Calculated properties

Task: estimate the HSE06 on r2SCAN geometries result for a Ga atom (neighbours O at 1.85, 1.89, 1.96 and 2.24 Å; H at 1.60 Å; nearest metal Ga at 2.89 Å; 1.6 Å from the defect) at an O vacancy holding one H (charge +1; as H on metal; the missing O was bonded to 2 Ga and 1 Zn; nearest metals Ga at 1.8 Å, Zn at 2.0 Å, Ga at 3.1 Å, Ga at 3.5 Å and Zn at 3.6 Å) in amorphous gallium-zinc oxide (1:1 Ga:Zn) (remark: such values missed their lab check; a learned potential made the glass).
Answer: gallium-71 quadrupolar coupling C_Q 20.8 MHz and η_Q 0.58

Q: What does r2SCAN on r2SCAN+rVV10 geometries give for a vacuum-separated Hf0.5Zr0.5O2 (011) slab containing 16 cation planes and constructed from the non-centrosymmetric orthorhombic structure (space group Pca2_1) (P_s along c, interleaved Hf and Zr atomic layers, nothing adsorbed) (remark: not checked against measurements; unsure, as the film's gap is nearly or fully closed in r2SCAN+rVV10; includes the effect of the field from its faces' net charge; it may have no barrier to the lower form; only metastable)?
A: The slab energy in excess of the bulk crystal divided by the total area of both surfaces is 2.028 J m-2 and the E_rel (reference: bulk monoclinic P21/c) is 351.2 meV per cation.

Task: estimate the hybrid DFT (HSE06) result for polar orthorhombic (Pca21) HfO2 with N on 1.56% of the anion sites and H on 1.56% of the anion sites (0 GPa, relaxed Hf32O62NH supercell, single domain, 1-axis on the long axis, 3-axis on the polarization vector as defined from cubic fluorite) (remark: not checked against measurements).
Answer: elastic stiffness constant C44 96 GPa, elastic stiffness constant C55 92 GPa and elastic stiffness constant C66 132 GPa

Q: What does DFT (r2SCAN) give for an Mo atom dissolved interstitially in amorphous GeSe (+4 charge state, Fermi level at the middle of the gap, averaged over supercells using the most stable site in each) (remark: not checked against measurements; a learned potential made the glass; charge or spin leaves the guest in some cells)?
A: The solution energy relative to bulk Mo is 1.87 eV and the solution energy referenced to the isolated Mo atom is -3.74 eV.

Task: estimate the LC-ωPBE-D3(BJ)/SMD//B3LYP-D4 result for aqueous Si–O bond cleavage by H2O, assisted by H3PO4, in the low-k organosilicate model cluster Si(CH3)3-OH (plus 3 explicit H2O, etchant conc. 1 M, proceeding directly with no adduct on a path other than the lowest found) (remark: this method missed its lab check).
Answer: largest free energy barrier at 25 °C measured from the reactants or any preceding minimum 81.8 kJ/mol

Task: estimate the LC-ωPBE-D3(BJ)/SMD//B3LYP-D4 result for the aqueous cleavage of the Si-O bond of SiH2(GeH3)-OH (a cluster model of SiGe) by water (3 further explicit waters, in pure water, associative path) (remark: this method missed its lab check; in ωB97M-V/SMD it lies below a neighboring minimum, so is no barrier from that side).
Answer: relative Gibbs free energy of TS1 (Si-O bond forming and 2 H transfers, 25 °C, separated reactants set to zero) 88.3 kJ/mol and free energy at 25 °C of the transition state TS2 for Si–O cleavage with 2-fold H transfer relative to the reactants at infinite separation 87.7 kJ/mol

Task: estimate the HSE06 (partly with r2SCAN force constants) + T-matrix and Boltzmann transport result for the point defect W_C in diamond (C) (charge state -1, 1 unpaired electron, free-carrier scattering neglected, defect concentration 1 × 10²⁰ cm⁻³) (remark: the same calculation in r2SCAN missed its lab check on dopants that give free carriers; leaves out scattering by the defect's spin or reorientation; rough, as its electronic state depends on the k-points; the force constants are rough).
Answer: lattice thermal conductivity κ_L at room temperature in the mass-only approximation for defect scattering 524 W/m-K and LTC at room temperature with the defect modelled solely by changes in interatomic force constants 687 W/m-K

Q: What does r2SCAN on HSE06 geometries give for Al on Si's site next to B on C's site in 3C-SiC [F-43m] (3C polytype, charge -1, spin 1/2, about C3v symmetry, nucleus: C with 4 Si at 1.87 to 1.91 Å, 2.98 Å from the atom with the most spin, mean of 3 alike)?
A: The ∫(ρ↑ − ρ↓) dV over the atom's Voronoi cell is 0.046 electrons.

Q: What does LAK on r2SCAN geometries give for an O atom (bonded to 2 Ga and 1 Zn; to 2 Ga without the defect; 3.86 Å from the defect) at interstitial H (charge -1; as a hydroxyl; nearest metals Zn at 2.3 Å, Zn at 2.4 Å, Ga at 2.5 Å, Ga at 2.6 Å and Zn at 2.7 Å) in a-In–Ga–Zn–O with cation ratio In:Ga:Zn = 2:3:1 (remark: such values missed their lab check; a learned potential made the glass; metals trap two of the electrons, and in HSE06 such forms are almost never as stable as charge +1)?
A: The oxygen-17 quadrupolar coupling C_Q is 4.68 MHz.

Q: What does r2SCAN+rVV10 give for initially bare Nb(110), after adsorbing 6.5 S per nm² (0.92 nm² cell) (remark: from a provisional projection)?
A: The mean S-Nb ICOHP for added sulfur bonded to 3 Nb is -3.42 eV and the ICOBI-derived mean bond order of S–Nb bonds formed by added S having 3 Nb in the first coordination shell is 0.60.

Q: What does HISS give for a V_O filled by one H in amorphous Sn-Zn-O, Sn:Zn = 2:1 (remark: a learned potential made the glass; not checked against measurements)?
A: The SD over sites of the vacancy-filling reaction energy per H atom, H2 gas as source, charge 0 before and +1 after filling, E_F = E_CBM is 0.60 eV and the SD over sites of the vacancy-filling reaction energy per H atom, H2 gas as source, charge +2 before and +1 after filling, E_F = E_CBM is 0.60 eV.

Q: What does transition-state theory with Eckart tunneling on PW6B95-D3(BJ)//ωB97X-D3(BJ) give for the gas-phase oxidative addition Ru(tmm)(CO)2 + H2S → RuH(tmm)(SH)(CO)2 (tmm: trimethylenemethane) (remark: the same calculation in ωB97M-V missed its lab check on rates; needs a change of spin, so may be far slower; may be far slower at low pressure; a path in another spin may be far faster)?
A: The common logarithm of the limiting high-pressure second-order rate constant in cm³/(molecule·s) at 100 °C via the triplet pathway is -30.8, the common logarithm of the limiting high-pressure second-order rate constant in cm³/(molecule·s) at 200 °C via the triplet pathway is -26.9, the common logarithm of the limiting high-pressure second-order rate constant in cm³/(molecule·s) at 300 °C via the triplet pathway is -24.3 and the common logarithm of the limiting high-pressure second-order rate constant in cm³/(molecule·s) at 400 °C via the triplet pathway is -22.5.

Task: estimate the r2SCAN molecular dynamics result for the recoil ejection of Zn(OH2) from the surface of rearranged form of amorphous InGaZnO4 with OH, then modified (added HF: 5.2 per nm²) (kick along the outward normal to the group Zn(OH2) as a whole, which has 2 Zn-O and 2 Zn-F bonds to the surface and whose Zn lies 2.09 Å below the highest atom, 1.16 nm² cell at 0 K, one trajectory after a recoil of 14.45 eV) (remark: may be off, as the trajectory didn't conserve energy well; a learned potential made the glass).
Answer: potential energy gain after 94.3 fs 8.96 eV, potential energy gain after 126.86 fs 10.04 eV, potential energy gain after 177.81 fs 9.30 eV and potential energy gain after 235.62 fs 10.27 eV

Task: estimate the HSE06+D3(BJ) result for interstitial O near the interface of amorphous HfO2 on monolayer MoS2 (0.4 Å into the monolayer MoS2 from interface 1, bonded to 3 Hf at charge +1, bonded to 3 Hf at charge -2) (remark: one site in one model; shallow levels aren't counted; includes a wider rearrangement of the stack; the defect moves or rebonds away from this site; its depth differs with its charge).
Answer: most stable charge state for E_F at the valence band maximum of monolayer MoS2 0.00 e and stable charge state with the Fermi level at the conduction band minimum of monolayer MoS2 -2 e

Q: What does hybrid DFT (HSE06) give for hafnium on the silicon site near the HfO2/silicon(001) interface (1.3 Å into the Si from interface 2, the lower (001) face of Si against HfO2, at a site bonded to 4 Si) (remark: one site in one model; one charge is only metastable; includes a wider rearrangement of the stack)?
A: The trap energy E_T − E_V for the 0/-1 transition, referenced to the Si valence band is 1.16 eV, the depth of the (0/-1) transition level below the Si conduction band edge is -0.03 eV, the (0/-1) charge transition level above the a-HfO2 VBM is 4.01 eV and the E_c − E(0/-1), amorphous HfO2 is 1.54 eV.

Task: estimate the binary-encounter-Bethe (BEB) theory on G0W0 levels//ωB97X-D3(BJ) result for gaseous SnCl4(OMe2) (name: tetrachloro(dimethyl ether)tin) (remark: not checked against measurements).
Answer: electron-impact TICS at 12 eV 0.193 Å², electron-impact TICS at 15 eV 3.09 Å², electron-impact TICS at 20 eV 8.90 Å², electron-impact TICS at 30 eV 17.0 Å², electron-impact TICS at 50 eV 23.5 Å² and electron-impact TICS at 70 eV 24.7 Å²

Task: estimate the DFT-PBEsol result for Ga migration by the interstitial mechanism in cubic Y2O3 [Ia-3] (path: the lowest for long-range travel, charge +3) (remark: not checked against measurements).
Answer: lowest eigenvalue of the saddle-point elastic dipole tensor relative to the orientation-averaged ground state (positive for lattice expansion) -10.5 eV, middle eigenvalue of ΔP = P_saddle − ⟨P_ground state⟩, with ⟨ ⟩ the average over orientations (positive for lattice expansion) -0.4 eV and maximum eigenvalue of the elastic dipole difference P_saddle − ⟨P_gs⟩, with ⟨ ⟩ the average over orientations (positive = expansive) 2.3 eV

Q: What does hybrid DFT (HSE06) give for the (O_i–Ti_Zr) defect complex in baddeleyite (ZrO2) (ground-state structure at each charge state q) (remark: not checked against measurements)?
A: The relaxation volume in charge state 0 is 1.3 Å^3, the strain derivative of the formation energy in charge state 0 under tensile biaxial strain in the (001) plane is 120 meV/% and the strain coefficient of the formation energy for uniaxial stress along [100], tension positive, charge state q = 0 is -14 meV/%.

Q: What does one-shot HSE06 on r2SCAN+rVV10 orbitals and geometries give for the 7-cation-layer free-standing (0001) slab of hexagonal wurtzite GaN (P63mc) (2×2 supercell, 3 × (OH⁻ on the +P face, H⁺ on the −P face), 1 Y_Ga per 35 Å² cell in the outermost +P cation layer) (remark: the same calculation in r2SCAN+rVV10 missed its lab check)?
A: The Y segregation energy relative to the slab centre (negative if favourable) is -3.664 eV per Y.

Task: estimate the optB88-vdW//rev-vdW-DF2 result for IrCl(CO)3* dissociation to Ir(CO)3* + Cl* on CH3/Ir(111) with 5.8 CH3 species/nm² (1.03 nm² of surface per periodic cell) (remark: the same calculation in rev-vdW-DF2 missed its lab check on clean surfaces' barriers; an adsorbed state may be short-lived; no saddle, as the path falls straight to the products).
Answer: forward barrier on the proposed reaction coordinate, measured from the adsorbed reactant 0.12 eV

Q: What does DD-PBE0 on HSE06 geometries give for Mn on Ga's site next to a vacancy of N in wurtzite GaN [P63mc] (charge -1, spin 2, about C1 symmetry, nucleus: Mn with 3 N at 2.10 to 2.14 Å, part of the defect and with the most spin) (remark: transition-metal guests' couplings missed their lab check; may be spin-contaminated; the orbital term is left out, and may be large)?
A: The ⁵⁵Mn isotropic hyperfine coupling constant is -110 MHz and the axial hyperfine constant b(⁵⁵Mn) (A∥ = A_iso + 2b) is 11.5 MHz.

Task: estimate the PBEsol on HSE06 geometries result for the (Fe_Ga–Al_Ga) defect complex in monoclinic Ga2O3 (charge +1, spin 2, on the Ga site with 6 O at a mean 2.00 Å and the Ga site with 6 O at a mean 2.00 Å, about C1 symmetry, nucleus: O with 1 Fe at 1.86 Å and 2 Ga at 1.88 to 1.89 Å, 1.86 Å from the atom with the most spin) (remark: the ground state is unsure).
Answer: ¹⁷O isotropic hyperfine coupling constant -5.12 MHz, anisotropic part b of the ¹⁷O hyperfine interaction (A∥ = a_iso + 2b) -3.91 MHz, C_Q(¹⁷O) 5.79 MHz and ∫(ρ↑ − ρ↓) dV over the atom's Voronoi cell 0.107 electrons

Task: estimate the DFT (r2SCAN) result for the (V_Al–Zn_Al) defect complex in AlN (ground-state structure at each charge state q) (remark: the spin is unsure; the pair may not be bound; its two charges lie on unlike sites or axes; not checked against measurements).
Answer: transition level ε(1-/2-) measured from the VBM 1.84 eV, pressure coefficient of the (-1/-2) transition level relative to the valence band maximum 5 meV/GPa and pressure coefficient of the (-1/-2) transition level relative to the conduction band, as depth below the CBM 37 meV/GPa

Task: estimate the r2SCAN on PBEsol geometries result for Ta-site Mo impurity at the edge dislocation (b = 1/2⟨111⟩) in Ta [Im-3m, #229] (Burgers vector b = 1/2⟨111⟩, ξ = ⟨112⟩, glide on (110), linear defect density of 1 per 8.0 Å) (remark: this method missed its lab check).
Answer: defect–dislocation interaction energy, with attraction counted as positive 0.12 eV